Computed values

transition-state theory on optB88-vdW//r2SCAN+rVV10 predicts that the reaction [C6H13S]* + Ru(tmm)(CO)3 → [C6H13S]Ru(tmm)(CO)2* + CO (Ru(tmm)(CO)3 = tricarbonyl(trimethylenemethane)ruthenium) at a full inhibitor layer of hexanethiol (bound by HexSH → C6H13S* + ½ H2; 5.7 per nm²) on bare ruthenium(0001) (at a gas pressure of 10 Pa, in a 1.57 nm² simulation cell) (remark: not checked against measurements; a higher saddle may lie on the way; from a constrained structure, not a true saddle; with estimated vibrations) has a k<sub>B</sub> T² d ln k/dT for the reaction from the adsorbed state at 250 °C of 2.94 eV, a log10(k/s⁻¹) from the adsorbed state at 250 °C of -15.9 and a log10 of the reactive uptake coefficient at 250 °C of -30.6.
transition-state theory on ωB97M-V//r2SCAN+rVV10 predicts that the reaction C4H10O3P* + H2 → BuPO3H2 + H* at a full inhibitor layer of butylphosphonic acid (bound by BuPO3H2 + OH* → PC4H10O3* + H2O; 0.7 per nm²) on methylated amorphous SiO2 (a model of SiOCH), with 2.8 Si-CH3 and 1.4 OH per nm² (1.45 nm² cell, gas at 10 Pa) (remark: r2SCAN+rVV10 missed its lab check on layers' densities and losses; one patch of a glass that a learned potential made; the slab may have a lower form) has a k<sub>B</sub> T² d ln k/dT for the reaction from the adsorbed state at 250 °C of 1.89 eV, a log10(k/s⁻¹) from the adsorbed state at 250 °C of -7.8, a base-10 logarithm of the reverse rate coefficient in s⁻¹ at 250 °C of 5.1, an E<sub>a</sub>,des of the gaseous product at 250 °C (Arrhenius) of 0.58 eV, a log10 of the rate coefficient for desorption of the gaseous product in s⁻¹ at 250 °C of 12.5 and a log10 of the reactive uptake coefficient at 250 °C of -20.9.